W(110)/a-Al2O3/W(110), Al atom (bonded to 3 O at 1.76 to 2.05 Å and 2 W at 2.62 to 3.13 Å; 2.3 Å into the amorphous Al2O3 from the electrode's outer plane) in a stack by r2SCAN ΔSCF (remark: atoms' shifts narrowly missed their lab check; one small model of the interface; the stack has a lower, rebuilt form; the shift's zero is unsure by a few tenths of an eV; the frozen core made Al's shifts 12% off in test molecules) -> Al 2p core-level shift with respect to the mean binding energy in a-Al2O3 3–5.5 Å from the metal -1.60 eV
reduced-density amorphous InGaZnO4 (ρ = 4.75 g cm⁻³), O atom (of a hydroxyl; neighbours Zn at 2.03 Å (which has 4 O), Zn at 2.09 Å (4 O), In at 2.15 Å (5 O); H at 0.980 Å; 0.98 Å from the defect) at interstitial H (charge +1; as a hydroxyl; nearest metals Zn at 2.4 Å, In at 2.5 Å, Zn at 2.8 Å, Zn at 2.9 Å and Ga at 3.2 Å), convolved with a 1 eV broadening function, energies calibrated on the observed peak of ZnO by r2SCAN with half a core hole (remark: not checked against measurements; a learned potential made the glass; includes a lasting rearrangement of the glass) -> O K-edge absorption cross section at the 1st of 2 peaks 0.80 Mb, σ_abs at O K-edge peak 2 of 2 1.54 Mb
tetragonal perovskite barium titanate, point defect Cu_i by hybrid DFT (HSE06) (remark: the perfect host is probably unstable at 0 K; a lower state may be missing; this method missed its lab check on levels) -> zero-phonon transition energy for electron capture by the q = +3 defect 2.40 eV, structural relaxation energy after a defect of charge +3 captures an electron 1.08 eV, ⟨ħω⟩ (e⁻ capture, initial q = +3) 78 meV, lower limit on the Huang–Rhys factor for electron capture by a center of charge +3 13.7, classical NMP barrier (e⁻ capture, initial charge state +3) 0.41 eV, luminescence peak if a centre of charge +3 captures an electron radiatively 1.33 eV
rocksalt-structured AlN with 4.17% of its cation sites taken by Zn and 4.17% by Ti, unstressed, disorder represented by a single Al44Zn2Ti2N48 quasirandom cell by r2SCAN+rVV10 (remark: this method missed its lab check) -> energy difference from the wurtzite phase, E − E_wurtzite 298.6 meV per formula unit
beta-silicon nitride, O_i–H_i pair, charge 0, spin 1/2, about C1 symmetry, nucleus: N with 3 Si at 1.75 to 1.77 Å, 2.16 Å from the atom with the most spin by hybrid DFT (HSE06) (remark: this charge is never the stable one) -> principal component of A(¹⁴N) with the smallest absolute value 2.27 MHz, nitrogen-14 hyperfine interaction tensor eigenvalue with the middle absolute value 2.31 MHz, ¹⁴N HFC tensor principal value of greatest magnitude 54.9 MHz, core spin-polarisation contribution to the ¹⁴N Fermi contact term -17.5 MHz
bare rutile SnO2(110), etch step CH3Cl(g) → CH3 (on 1 O) + Cl (on 1 Sn) (CH3Cl breaking its C-Cl bond), 1.29 nm² cell by rev-vdW-DF2//r2SCAN+rVV10 (remark: not checked against measurements; sensitive to the slab's thickness) -> Ea (from the adsorbed state) 1.07 eV, E(TS) − E(separated reactants) 0.23 eV, ΔE‡_rev 2.10 eV
ionizing electron–C2HF collision in the gas phase that yields the CF cation, a neutral CH fragment and 2 free electrons, parent molecule: fluoroacetylene by CCSD(T)//ωB97X-D3(BJ) -> thermochemical onset at 0 K 16.49 eV
trisilylamine adsorbed on bare α-quartz SiO2(0001), closed by siloxane bridges, molecularly adsorbed at 0.70 per nm² by r2SCAN+rVV10 -> d_min(Si_ads···O_surf), nonbonded 3.23 Å